DFT results

Formula & Space group & System & Method & net Bader charge on O in the ground state [e] & Bader charge difference Δq of O (defective minus pristine crystal) [e] \\
\hline
monoclinic hafnia & P2₁/c, no. 14 & vacancy–Sr defect pair (V_O–Sr_Hf), charge 0, on the O site with 3 Hf at 2.04 to 2.14 Å, atom: O with 2 Hf at 1.95 to 2.05 Å and 1 Sr at 2.27 Å, 2.3 Å from the defect & r2SCAN & -1.29 & 0.00 \\